We ran PET-OMAD-S (machine-learned potential) on the (101̄0) facet of anti-NiAs-type RhB (11.6 Å thick film) and found that its surface energy γ is 2.68 J/m2. We ran PBEsol on the (001) facet of TaPt₂ (Cmcm, No. 63) (4.7 Å thick film) and found that its surface energy γ is 2.01 J/m2. We ran HSE06 on the (100) facet of AuCu₂Zn (I4/mmm, No. 139) (3.8 Å thick film) (remark: doubtful: it includes the strain energy of another functional's geometry) and found that its surface energy γ is 1.23 J/m2. We ran HSE06 on the (001) facet of Mg₂Si (Pnma, No. 62) (8.0 Å thick film) (remark: doubtful: it includes the strain energy of another functional's geometry) and found that its surface energy γ is 0.77 J/m2. When the (001) facet of SrAg₂GeS₄ (I222, No. 23) (7.6 Å thick film) is calculated with r2SCAN+SOC (remark: doubtful: it includes the strain energy of another functional's geometry), the surface energy γ is 0.37 J/m2. When the (100) facet of CaTl₂I₄ (C2/m, No. 12) (13.0 Å thick film) is calculated with SevenNet-l3i5 (machine-learned potential) (remark: doubtful: the cells may differ in a second way, such as a distortion that only some of them made, so their differences needn't come from the stated change), the surface energy γ is 0.03 J/m2. When the (101̄0) facet of Sc₂GeSe (R3̄m, No. 166) (6.6 Å thick film) is calculated with PBEsol, the surface energy γ is 1.60 J/m2. We ran PBEsol on the (101̄0) facet of Zr₃Co₂PtAl₃ (P6̄2m, No. 189) (18.0 Å thick film) and found that its surface energy γ is 2.31 J/m2. When the (112̄0) facet of Ti₃TaIn₂C₂ (P3m1, No. 156) (4.7 Å thick film) is calculated with vdW-DF3-opt1 (remark: doubtful: it includes the strain energy of another functional's geometry), the surface energy γ is 2.44 J/m2. We ran PBEsol on the (001) facet of ZrCoSi (Pnma, No. 62) (10.6 Å thick film) and found that its surface energy γ is 2.79 J/m2. When the (112̄0) facet of RbGaSbH (P3m1, No. 156) (8.7 Å thick film) is calculated with PBEsol, the surface energy γ is 0.41 J/m2. When the (10-10) surface of La3ZnAl3Si2 (P-62m) (6.2 Å film) is calculated with r2SCAN+SOC (remark: doubtful: it includes the strain energy of another functional's geometry), the surface energy γ is 1.01 J/m2.